Crystal	System	Theory	Remark	Density of states within about 0.2 eV of the Fermi level [states/eV per atom]
Ag	thin (0001)-oriented layer, ~7 Å thick, outermost Ag replaced by Cu	PBE	-	0.359
In	thin (001)-oriented layer, ~12 Å thick, outermost In replaced by Fe	PBE	doubtful	0.849